{"compound": "MnNi3", "space_group": "P6_3/mmc, #194", "system": "(0001)-oriented surface, 6.1 Å film", "method": "r²SCAN+rVV10", "total magnetic moment per atom [Bohr magnetons per atom]": 1.6}